DFT results

Ag2YLa (space group #123), (110) face, film thickness 7.7 Å | PBEsol | γ_surf: 0.99 J m-2
MgZr6Bi2 (space group P31m), neutral Bi vacancy, 27-atom cell | r2SCAN | mean radial displacement of the defect's first coordination shell (positive outward): -0.205 Å | maximum displacement of a host atom from its unrelaxed position: 0.716 Å
Al4Mo2NbTi3 (space group #1) | PBEsol | enthalpy of formation: -0.27 eV/atom
BeMgSe2 (space group #122), (110) face, film thickness 4.0 Å | MS1 | VBM depth below vacuum: 6.48 eV
InZn2Mg5 (space group #69), neutral missing Mg atom (4-fold site), 32-atom supercell | r2SCAN | DOS near E_F (about ±0.4 eV): 0.358 states/eV per atom
Fe2IrRh6 (space group C2/m), (001) surface, 12.9 Å film | r²SCAN+rVV10 | calculated band gap E_g: 0.00 eV
Co (space group Fm-3m), (111) surface, 14.0 Å film | LDA | DOS near E_F (about ±0.2 eV): 1.156 states/eV per atom | spin polarization around the Fermi energy: -65.61 % | maximum site-projected spin moment: 1.679 μ_B
TiIrAl2 (space group I-4m2), (100) surface, 7.8 Å film | MS-B86bl | work function φ: 4.23 eV
chalcopyrite SnZnP2, N substituting for P, 1-in-16 replacement | LDA | ΔE_sub: 0.69 eV
RuMg2H4 (space group #63), Sr substituting for Mg, 1-in-16 replacement | r2SCAN | ΔE_sub: 0.24 eV
ordered PuSe0.25S0.75 (space group #221) | MACE-MPA-0 (machine-learned potential) | bulk modulus K: 75 GPa
CdSr2PAs (space group #36) | PBEsol | direction-averaged hole mass m_h (harmonic mean): 0.283 m₀
Ca8Sr4Ba (space group #12), (100) face, film thickness 18.9 Å | MACE-MPA-0 (machine-learned potential) | γ_surf: 0.41 J m-2
ordered Sr0.25Ca0.75ZrO3 (space group #6) | HSE06 | strong optical absorption onset E_onset at 10 μm⁻¹: 5.934 eV | R at 589 nm: 11.22 % | n(589 nm): 2.008 | optical constant k at λ = 589 nm: 0.000 | n(193 nm): 2.788 | optical constant k at λ = 193 nm: 0.469
Sc5SiS5 (space group #12), Y substituting for Sc (site 1 of 3), 1-in-20 replacement | r2SCAN | DOS near E_F (about ±0.4 eV): 0.221 states/eV per atom
Fe7Mn (space group #139), (100) face, film thickness 7.9 Å | PBEsol | work function φ: 4.98 eV
Al2Ga3InAs6 (space group #1), Si substituting for As (site 6 of 6), 1-in-12 replacement | TASK | calculated largest energy gap near the Fermi level: 1.177 eV | calculated energy separation between the highest filled and lowest empty states: 0.000 eV
CaNb3O6 (space group Immm) | HSE06 | DOS near E_F (about ±0.4 eV): 0.209 states/eV per atom
In2Ni2Ca (space group #139) | PBEsol | softest optical mode frequency at q = 0 (negative if unstable): 100.1 cm^-1
Cd2SSe (space group I41/amd), (110) surface, 3.9 Å film | PET-OMat-S (machine-learned potential) | γ_surf: 0.29 J m-2
SnInCu (space group #129), neutral Cu antisite on the Sn site, 24-atom supercell | PBEsol | DOS near E_F (about ±0.4 eV): 0.381 states/eV per atom
Si5C (space group #164), B substituting for C, 1-in-6 replacement | HSE06 | DOS near E_F (about ±0.4 eV): 0.071 states/eV per atom
WRaF6 (space group #166), (11-20) face, film thickness 3.8 Å | HSE06 (remark: doubtful) | conduction band minimum below the vacuum level: 2.92 eV
Pd3AuBi2Sb6 (space group R-3), Pb substituting for Bi, 1 in 8 | PBEsol | DOS near E_F (about ±0.4 eV): 0.415 states/eV per atom
Mg7In2 (space group P-31m), (0001) surface, 7.8 Å film | PBEsol | γ_surf: 0.63 J m-2
BaCaCdAsBi (space group #36) | r2SCAN | electron effective mass m*: 0.12 m₀
Pb3SSeTe (space group #12), P substituting for S, 1-in-6 replacement | HSE06 (remark: doubtful: it includes the strain energy of another functional's geometry) | ΔE_sub: 1.92 eV
ordered CaAuAs0.5Sb0.5 (space group #156) | SevenNet-0 (machine-learned potential) | enthalpy of formation: -0.84 eV/atom
ordered CaSnAs0.5P0.5, (110) film, ≈12 Å thick, Ca → Ba substitution at the outermost Ca sites | PBEsol | calculated band gap E_g: 0.00 eV
ordered PbMg0.5Cd0.5SnSe3 (space group #5) | r2SCAN | electron effective mass m*: 0.27 m₀
ordered Cd0.5Zn0.5O (space group #160) | PBEsol | calculated energy separation between the highest filled and lowest empty states: 0.000 eV
SbSI (space group #12), Te substituting for I, 1-in-12 replacement | rVV10 (remark: doubtful: the moment doesn't fit the electron count, so bands are partly filled on this k-mesh) | net spin magnetization integrated over the cell: 0.512 μ_B | maximum site-projected spin moment: 0.231 μ_B